{"compound": "bixbyite Sc2O3", "system": "boron at an interstitial site", "method": "r2SCAN with HSE06 band edges", "remark": "a lower state may be missing", "q_max (stable charge states) [e]": 3, "lowest value of q among the stable charge states [e]": -1}
{"compound": "gaseous AlO2", "system": "name: aluminium dioxide", "method": "r2SCAN-D4//ωB97X-D3(BJ)", "remark": "not checked against measurements", "vertical ionisation energy (VIE) [eV]": 10.57, "electron affinity at the fixed neutral geometry [eV]": 3.74, "electron affinity E(optimized neutral) − E(optimized anion) [eV]": 3.90, "vertical detachment energy (VDE) of the anion [eV]": 3.84}
{"compound": "neutral Li atom interacting with a neutral Co atom in vacuum", "system": "lowest electronic state found, spin-unrestricted", "method": "scalar-relativistic r2SCAN", "number of excess majority-spin electrons at a distance of 0.3 Å": 0.00, "number of excess majority-spin electrons at a distance of 0.35 Å": 0.00, "number of excess majority-spin electrons at a distance of 0.4 Å": 0.00, "number of excess majority-spin electrons at a distance of 0.45 Å": 0.00, "number of excess majority-spin electrons at a distance of 0.5 Å": 0.00, "number of excess majority-spin electrons at a distance of 0.6 Å": 0.00}
{"compound": "Heusler Cu2HfAl", "space_group": "Fm-3m", "method": "HSE06", "remark": "not checked against measurements", "ρ₀λ product (constant mean free path approximation) [×10⁻¹⁶ Ω m²]": 11.9}